First-principles data

* single Co adatom on Ru(0001) with 0.25 ML Pd substituted into the top layer: r²SCAN+rVV10 (remark: the added element's arrangement is assumed) nearest-neighbor Ru distance at the saddle point of the minimum-barrier hop 2.34 angstrom, adatom height at the transition state of the easiest hop, relative to the clean surface's outermost atom 1.83 angstrom, Bader partial charge at the lowest-barrier hop's transition state 0.30 e, adatom local spin magnetic moment, magnitude, by Hirshfeld analysis at the saddle of the minimum-barrier hop 2.27 Bohr magnetons